DFT results

[r2SCAN+rVV10 with HSE06 band edges] MgO(100) on top of 4H SiC(10-10): valence offset (film less substrate) = -1.83 eV, conduction offset (film less substrate) = 1.72 eV
[r2SCAN+rVV10 with HSE06 band edges] CdAs2(110) on top of trigonal SiO2(10-10): valence offset (film less substrate) = 3.44 eV, conduction offset (film less substrate) = -3.52 eV
[r2SCAN+rVV10 with HSE06 band edges] LiF(100) on top of Gd3BiO3(100) (remark: 4f levels left out): valence offset (film less substrate) = -8.17 eV, conduction offset (film less substrate) = 3.05 eV
[r2SCAN+rVV10 with HSE06 band edges] ZnTe(110) on top of K2PtS2(011): valence offset (film less substrate) = -0.318 eV, conduction offset (film less substrate) = -0.688 eV
[r2SCAN+rVV10 with HSE06 band edges] Ca2Si(011) on top of Sr2B2O5(001): valence offset (film less substrate) = 4.96 eV, conduction offset (film less substrate) = -0.527 eV
[r2SCAN+rVV10 with HSE06 band edges] Ca2Sn(001) on top of rhombohedral Al2O3(11-23), coincidence cell 2: valence offset (film less substrate) = 5.34 eV, conduction offset (film less substrate) = -2.48 eV
[r2SCAN+rVV10 with HSE06 band edges] In4Se3(100) on top of SrTiO3(100): valence offset (film less substrate) = 2.08 eV, conduction offset (film less substrate) = -0.633 eV
[r2SCAN+rVV10 with HSE06 band edges] Aea2 Si2CN4(100) on I-42d ZnSnAs2(110): valence offset (film less substrate) = -1.68 eV, conduction offset (film less substrate) = 3.45 eV